Computed values

When the reaction SiMe2(NMe2)2 → SiMe2(NMe2)* + NMe2* (dissociative adsorption) on bare monoclinic HfO₂(1̄11) (in-plane supercell area 1.31 nm²) is calculated with ωB97M-V//r2SCAN+rVV10 (remark: r2SCAN+rVV10 missed its lab check on barriers; the saddle may be that of another motion), the activation energy from the adsorbed state is 0.40 eV, the transition state energy with respect to the isolated reactants is -1.77 eV, the reverse barrier height Eb,rev is 0.42 eV and the effective energy barrier (largest climb from any state to any later state on the path) is 0.40 eV.
When the etch step (*O)3Si(OH) + HCl(g) + H2O(g) → (*O)3SiCl + H2O(g) + H2O(g) (HCl replacing OH, with H2O as the proton's relay) on hydroxylated α-cristobalite SiO₂(101) with 4.9 single silanols per nm² (1.63 nm² slab cell) is calculated with ωB97M-V//r2SCAN+rVV10 with a CCSD(T) cluster correction (remark: r2SCAN+rVV10 missed its lab check on barriers; a higher saddle may lie on the way; the saddle covers only a later part of the step), the activation energy from the adsorbed state is 1.16 eV, the TS energy relative to separated reactants is 0.21 eV and the overall barrier including desorption (largest rise from any state to a later one) is 1.18 eV.
When the etch step I(g) → I (on the site's own Ge), with the surface's Ge-I parted (the first reaction of I• near the Ge-Si back bond of (*Si)GeI3) on Si(111), with one H on each top Si atom (1.15 nm² cell) is calculated with HSE06-D3(BJ)//r2SCAN+rVV10 with a CCSD(T) cluster correction (remark: this method missed its lab check on barriers; a barrierless path may exist; another bond may react more easily; its electronic state is in doubt; semilocal DFT tends to lower or remove radicals' barriers), the activation energy from the adsorbed state is 1.27 eV and the transition-state energy relative to the final state, ETS − EFS is 1.31 eV.
When the etch step HBr(g) → Br (on 3 Cu) + H (on 3 Cu) (HBr breaking its H-Br bond) on clean Cu(111) surface (0.88 nm² slab cell) is calculated with r2SCAN+rVV10 (remark: not checked against measurements; the saddle covers only part of the step), the activation barrier from an intermediate is 0.15 eV, the TS energy relative to separated reactants is -1.85 eV, the transition-state energy relative to the final state, ETS − EFS is 0.14 eV and the overall activation barrier (maximum energy increase from any state to a subsequent one) is 0.15 eV.
We ran rev-vdW-DF2//r2SCAN+rVV10 on the reaction N-H* + GeH4 → N-GeH3* + H2 on amorphous Si3N4 with 4.3 NH2 and 4.3 NH per nm² (1.16 nm² cell) (remark: r2SCAN+rVV10 missed its lab check on barriers; its edge-sharing tetrahedra may be unusually reactive; one patch of a glass that a learned potential made; the slab has a lower form) and found that its activation barrier from the adsorbed state is 1.87 eV and its TS energy relative to separated reactants is 1.57 eV.
When the reaction Cl* + H* → HCl(g) (recombinative desorption) at two bonded surface atoms (Ge-Cl and Ge-H) on H/Si(110) surface, H-covered everywhere but the reaction site (in-plane supercell area 1.25 nm²) is calculated with HSE06-D3(BJ)//r2SCAN+rVV10 with a CCSD(T) cluster correction (remark: r2SCAN+rVV10 missed its lab check on barriers), the barrier height is 2.25 eV, the ΔE‡_rev (adsorbed products) is 0.31 eV and the overall energy barrier including desorption (largest rise from any state to a later one) is 2.25 eV.
We ran r2SCAN+rVV10 on the etch step *OH + *OH → *O + H2O(g) (H2O forming from OH and a neighbouring OH; once the site has reacted with 2 HF) on clean anatase TiO₂(101) (1.16 nm² slab cell) (remark: not checked against measurements; the initial surface may have a lower form) and found that its activation energy barrier is 0.64 eV and its barrier for the reverse step, starting from the adsorbed products is 0.29 eV.
We ran RPBE//r2SCAN+rVV10 on the reaction Hf(NEtMe)4 → Hf(NEtMe)3* + NEtMe* (dissociative adsorption) on adsorbate-free α-Al₂O₃(0001) surface (in-plane supercell area 1.37 nm²) (remark: r2SCAN+rVV10 missed its lab check on barriers; the saddle may be that of another motion) and found that its activation energy from the adsorbed state is 0.45 eV, its transition state energy with respect to the isolated reactants is -1.91 eV and its reverse barrier height Eb,rev is 0.24 eV.